First-principles data

- CaCrP2O7 [P-1]: HSE06 hybrid DFT (remark: without scattering by spins) a-axis lattice thermal conductivity at 600 K (BTE, HSE06) 2.20 W m-1 K-1, lattice thermal conductivity along the b axis at 600 K from the Boltzmann transport equation with HSE06 2.46 W m-1 K-1, BTE-predicted c-direction phonon thermal conductivity κ<sub>ph</sub> at 600 K in HSE06 1.84 W m-1 K-1, mean phonon thermal conductivity κ<sub>ph</sub> at 600 K for isotopically pure material (Boltzmann transport, HSE06) 2.18 W m-1 K-1, largest principal value of the lattice thermal conductivity tensor at 600 K (HSE06, phonon BTE) 2.54 W m-1 K-1